Calculated properties

Calculations on NbPt₂(110) (I4/mmm, tetragonal) (film thickness 11.9 Å) with r2SCAN meta-GGA yield a N(E) within ~0.2 eV of EF of 0.504 states/eV per atom.
With MACE-MPA-0 (machine-learned potential), we obtain for Mg₅In₆Ga(001) (Immm, orthorhombic) (film thickness 13.5 Å) a surface energy of 0.50 J/m2.